Computed values

- wurtzite MgTe (P63mc), Sr substituting for Mg, 1 in 24: mBEEF calculated largest spacing between adjacent energy levels near the Fermi level 3.353 eV, calculated energy gap between occupied and unoccupied states 3.353 eV [experiment: undoped MgTe (β, wurtzite, P63mc): band gap 3.49 eV (direct)]